## amorphous In-Zn-O with In:Zn = 2:1, In atom (bonded to 5 O; to 6 O without the defect; 1.93 Å from the defect) at an O vacancy with one H 3.3 Å away (charge -1; as H on metal; the missing O was bonded to 3 In and 1 Zn; the metals nearest to the vacant site are In at 1.8 Å, In at 1.9 Å, In at 2.0 Å, In at 3.4 Å and In at 3.5 Å)
DFT (r2SCAN) results
remark: such values missed their lab check, which had only other elements; a learned potential made the glass; metals trap two of the electrons, and in HSE06 such forms are almost never as stable as charge +1
indium-115 quadrupolar coupling C_Q: 154 MHz
asymmetry parameter η of the electric field gradient tensor: 0.65

## a-In–Ga–Zn–O with cation ratio In:Ga:Zn = 10:1:1, In atom (bonded to 6 O at 2.11 to 2.26 Å), sample 7, generated by quenching, no defect introduced
LAK on r²SCAN geometries results
remark: such values missed their lab check, which had only other elements; a learned potential made the glass
indium-115 quadrupolar coupling C_Q: -95 MHz

## amorphous In2O3, In atom (bonded to 4 O at 2.04 to 2.12 Å) (the higher in coupling of 2 such), defect-free, quenched sample 7
LAK on r²SCAN geometries results
remark: such values missed their lab check, which had only other elements; a learned potential made the glass
indium-115 quadrupolar coupling C_Q: 254 MHz

## amorphous In-Ga-O with In:Ga = 3:1, In atom (bonded to 5 O at 2.05 to 2.30 Å), sample 5, generated by quenching, no defect introduced
LAK on r²SCAN geometries results
remark: such values missed their lab check, which had only other elements; a learned potential made the glass; the sign means little, as η is near 1
indium-115 quadrupolar coupling C_Q: -299 MHz

## a-In–Ga–Zn–O with cation ratio In:Ga:Zn = 3:2:1, In atom (bonded to 6 O at 2.07 to 2.32 Å), sample 6, generated by quenching, no defect introduced
LAK on r²SCAN geometries results
remark: such values missed their lab check, which had only other elements; a learned potential made the glass
indium-115 quadrupolar coupling C_Q: -255 MHz

## a-In–Ga–Zn–O with cation ratio In:Ga:Zn = 2:3:1, In atom (bonded to 5 O at 2.05 to 2.36 Å), sample 4, generated by quenching, no defect introduced
r²SCAN with semicore states results
remark: such values missed their lab check, which had only other elements; a learned potential made the glass
indium-115 quadrupolar coupling C_Q: 272 MHz

## amorphous In-Ga oxide (In:Ga = 2:1), In atom (bonded to 6 O; 3.86 Å from the defect) at an O vacancy holding one H (charge -1; as H on metal; the missing O was bonded to 1 In and 2 Ga; nearest metals Ga at 1.8 Å, Ga at 2.0 Å, In at 2.4 Å, Ga at 2.8 Å and In at 3.1 Å)
DFT (r2SCAN) results
remark: such values missed their lab check, which had only other elements; a learned potential made the glass; it may ionize in a larger cell; metals trap two of the electrons, and in HSE06 such forms are almost never as stable as charge +1
indium-115 quadrupolar coupling C_Q: 170 MHz
asymmetry parameter η of the electric field gradient tensor: 0.87

## amorphous In-Ga-Zn oxide (In:Ga:Zn = 1:2:1), In atom (bonded to 4 O and 1 H; to 5 O without the defect; 2.00 Å from the defect) at an O vacancy holding one H (charge -1; as H on metal; the missing O was bonded to 1 In, 1 Ga and 1 Zn; nearest metals Ga at 1.6 Å, Zn at 1.7 Å, In at 2.5 Å, Zn at 3.2 Å and Ga at 3.2 Å)
HSE06 on r²SCAN geometries results
remark: such values missed their lab check, which had only other elements; a learned potential made the glass; metals trap two of the electrons, and in HSE06 such forms are almost never as stable as charge +1; the sign means little, as η is near 1
indium-115 quadrupolar coupling C_Q: -201 MHz

## a-In–Ga–Zn–O with cation ratio In:Ga:Zn = 3:1:1, In atom (with a share of the trapped electrons; neighbours O at 2.11, 2.27 and 2.28 Å; nearest metal In at 2.94 Å; 2.64 Å from the defect) at an O vacancy holding one H (charge -1; as H on metal; the missing O was bonded to 2 In and 2 Zn; nearest metals Zn at 1.7 Å, In at 2.2 Å, Zn at 2.3 Å, In at 2.6 Å and Zn at 3.7 Å)
DFT (r2SCAN) results
remark: such values missed their lab check, which had only other elements; a learned potential made the glass; it may ionize in a larger cell; metals trap two of the electrons, and in HSE06 such forms are almost never as stable as charge +1; the sign means little, as η is near 1
indium-115 quadrupolar coupling C_Q: -243 MHz
asymmetry parameter η of the electric field gradient tensor: 0.97

## amorphous In-Ga-O with In:Ga = 1:2, In atom (bonded to 6 O at 2.08 to 2.38 Å), sample 8, generated by quenching, no defect introduced
LAK on r²SCAN geometries results
remark: such values missed their lab check, which had only other elements; a learned potential made the glass
indium-115 quadrupolar coupling C_Q: 195 MHz